{"formula": "an O vacancy near the interface of amorphous Al2O3 on amorphous SiO2", "case": "2.1 Å into the amorphous Al2O3 from interface 1, at a site bonded to 3 Al", "xc": "r2SCAN meta-GGA", "remark": "one site in one model; an unsure charge correction; a lower structure may be missing; the same calculation in HSE06 missed its lab check", "(+2/0) charge transition level above the VBM of amorphous Al2O3 [eV]": 2.96}